First-principles data

Within r2SCAN, PtTe2/AlGaN2(0001) is found to have an interfacial energy of 1.65 J m⁻².

MoIr on SiGe(110) was studied in r2SCAN, where its interfacial energy equals 0.51 J m⁻².

Within r2SCAN, Ti2N/InAlP2(001) is found to have an interfacial energy of 0.56 J m⁻².

YAu/AlP(001) was studied in r2SCAN, where its interfacial energy equals -0.08 J m⁻².

MoB on AlN(10-10) was studied in r2SCAN, where its interfacial energy equals 3.03 J m⁻².

Within r2SCAN, V3Rh/SiGe(001) is found to have an interfacial energy of 0.79 J m⁻².

Sc3CoC4/CdZnTe2(110) was studied in r2SCAN, where its interfacial energy equals -0.04 J m⁻².

Within r2SCAN, WSi2/AlN(000-1) is found to have an interfacial energy of 2.74 J m⁻².

Au on CdTe(001) was studied in r2SCAN, where its interfacial energy equals 0.69 J m⁻².

Within r2SCAN, ScGe/GaAs(001) is found to have an interfacial energy of -0.63 J m⁻².

Within r2SCAN, C49-TiSi2/AlGaN2(000-1) is found to have an interfacial energy of 0.76 J m⁻².

Within r2SCAN, YPb3/Si(111) is found to have an interfacial energy of 0.13 J m⁻².